{"compound": "Ba4TiSn3Si12O36", "space_group": "P312", "system": "(10-10) surface", "method": "r2SCAN", "remark": "may be polar", "E_surf [J/m²]": 1.28}
{"compound": "LiAg3O4", "space_group": "Cmmm", "system": "(110) surface", "method": "r2SCAN", "E_surf [J/m²]": 0.71}